r2SCAN run on SrAgZn2F8 (I-4) finished: mh (∥ ab) = 7.9 m0, hole effective mass along the c axis = 14 m0
r2SCAN run on MgTeO₄ (P2/c, No. 13) finished: hole effective mass at 22 degrees from the crystallographic a direction = 2.3 m0, effective mass of holes in the b direction = 7.4 m0, hole mass 22° off the ab-plane normal = 8.3 m0
r2SCAN+rVV10 run on C4H3CuI2N2 (P212121) finished: a-axis hole mass mh,a = 0.50 m0
r2SCAN+rVV10 run on AgGaP2Se6 (P-31c) finished: mh (∥ ab) = 1.3 m0, hole effective mass along the c axis = 2.9 m0
r2SCAN+rVV10 run on C₁₅H₁₃ClN₂O₂S (P1̄, No. 2) finished: a-axis hole mass mh,a = 1.9 m0, hole mass 5° off the c-axis = 14 m0
r2SCAN run on GaAsO₃ (Cm, No. 8) finished: hole effective mass at 18° from [101] = 1.5 m0, effective mass of holes in the b direction = 1.5 m0, hole effective mass at 5° from [101̄] = 3.4 m0
r2SCAN+rVV10 run on SnTmRbBr₆ (P312, No. 149) finished: mh (∥ ab) = 5.3 m0, hole effective mass along the c axis = 5.6 m0
r2SCAN+rVV10 run on CaAcPS (R3m) finished: mh (∥ ab) = 1.0 m0, hole effective mass along the c axis = 1.2 m0